First-principles data

PBEsol on HSE06 geometries gives the vacancy–B complex (V_N–B_N) in h-BN (at the measured lattice, charge 0, spin 1/2, about Cs symmetry, nucleus: B with 2 N at 1.43 to 1.46 Å, 3.56 Å from the atom with the most spin) an isotropic ¹¹B hyperfine coupling constant of -6.71 MHz, an A_dip(¹¹B) (A∥ = A_iso + 2A_dip) of 1.61 MHz, a ¹¹B quadrupolar coupling constant C_Q of 3.31 MHz and a net spin within the atom's Voronoi cell of 0.026 electrons.